We ran HSE06 hybrid DFT on triclinic Ag$_{2}$Te$_{4}$O$_{11}$ (P$\bar{1}$) and found that its calculated minimum direct band gap is 2.95 eV and its calculated energy gap including spin-orbit interaction is 2.79 eV.